Simulation summary

monoclinic ordered Al0.75Ga0.25O (space group C2) / PBEsol / harmonic mean of the directional hole effective masses 1.056 mₑ / median photon energy of the optical transitions 6.466 eV
triclinic C10H3Br2Cl2IN2 (space group P1), 1 GPa / r2SCAN+D3(BJ) (remark: doubtful) / harmonic mean of the directional hole effective masses 7.110 mₑ
hexagonal TiSiC2 (space group P63mc), -0.75% axial strain in the [11-20] direction / r²SCAN (remark: doubtful) / harmonic mean of the directional hole effective masses 1.496 mₑ
Al6Si5 (space group R-3c), at 15 GPa / SCAN / harmonic mean of the directional hole effective masses 0.368 mₑ
PbAl2S4 (space group I422) / PBEsol / harmonic mean of the directional hole effective masses 1.036 mₑ
cubic Li4HF3 (space group Pm-3m), -1.5% axial strain in the [111] direction / HSE06 (remark: doubtful: the differences between the cells may be largely numerical noise or rounding) / harmonic mean of the directional hole effective masses 2.060 mₑ
Ba4Ti3O10 (space group I4/mmm), on the lattice of Ba4Ge3O10 / PBEsol (remark: doubtful) / harmonic mean of the directional hole effective masses 1.613 mₑ
monoclinic BaCa5O6 (space group C2/m) / r²SCAN (remark: doubtful) / harmonic mean of the directional hole effective masses 1.288 mₑ
TiO2 (space group Ama2), on the lattice of GeO2 / TASK / harmonic mean of the directional hole effective masses 2.555 mₑ [experimental value: unstrained TiO2 (anatase, I41/amd): hole mass = 0.8 m_e]
monoclinic C8H8I4 (space group P21/c), +3% axial strain in the [010] direction / r²SCAN / harmonic mean of the directional hole effective masses 1.384 mₑ
monoclinic C6H4BCl3N2Se (space group C2/m), 1.5 GPa / LDA (remark: doubtful) / harmonic mean of the directional hole effective masses 2.024 mₑ
monoclinic ordered Mg0.5Cd0.25Zn0.25Te (space group Cm), -1% axial strain in the [001] direction / GLLB-SC / harmonic mean of the directional hole effective masses 0.418 mₑ